DFT results

α-CsHF₂; r2SCAN shifted to the HSE06 gap; direct absorption edge (α = 1 μm⁻¹) 8.96 eV; computed onset–gap separation (E_onset − E_gap) 0.34 eV; direct absorption edge (α = 10 μm⁻¹) 10.20 eV; direct contribution to the absorption coefficient at 589 nm 0.00 per μm; theoretical maximum power conversion efficiency of a 0.5 μm thick solar cell from direct absorption 0.0 %
Ag2Zn(CO3)2 (C2/m); r2SCAN shifted to the HSE06 gap; direct absorption edge (α = 1 μm⁻¹) 4.14 eV; computed onset–gap separation (E_onset − E_gap) 1.01 eV; direct absorption edge (α = 10 μm⁻¹) 5.97 eV; direct contribution to the absorption coefficient at 589 nm 0.00 per μm; theoretical maximum power conversion efficiency of a 0.5 μm thick solar cell from direct absorption 0.1 %